DFT results

La3Pt4Al2 [C2/m]; r2SCAN; ε$_2$ at 3 eV excluding the intraband (Drude) term: 12; ε$_2$ at 5 eV excluding the intraband (Drude) term: 8.3
3R beta-CuSCN; r²SCAN shifted to the HSE06 gap; lowest photon energy with direct absorption coefficient α$_{dir}$ ≥ 1 μm⁻¹: 3.80 eV; calculated energy difference ΔE (absorption onset minus band gap): 0.39 eV; lowest photon energy with direct absorption coefficient α$_{dir}$ ≥ 10 μm⁻¹: 4.43 eV; α at 589 nm (direct transitions only): 0.00 per μm; photovoltaic efficiency limit of a 0.5 μm film from direct optical transitions: 0.2 %
SrCu2Ga2Al [Cmcm]; r2SCAN; ΔH$_f$: -0.4 eV atom⁻¹
C$_7$H$_5$N$_5$O$_3$ [Pnma]; r²SCAN+rVV10; m$_e$* along c: 0.81 m₀; electron effective mass along [010]: 3.3 m₀; electron effective mass along the a axis: 4.5 m₀